{"formula": "Ga₄In₂P₃Sb₃", "sg": "P3m1, #156", "xc": "PET-OMAD-S (machine-learned potential)", "formation energy from the elements [eV per atom]": -0.14}
{"formula": "CoGa2SSe3", "sg": "P1", "xc": "DFT-r2SCAN", "remark": "not the ground state", "formation energy from the elements [eV per atom]": -0.65}
{"formula": "Zn₂Sr₂As₃", "sg": "C2/m, #12", "xc": "N12", "formation energy from the elements [eV per atom]": -0.66}
{"formula": "GaNiHf₄N₂", "sg": "P6̄m2, #187", "xc": "PET-OMat-S (machine-learned potential)", "formation energy from the elements [eV per atom]": -1.08}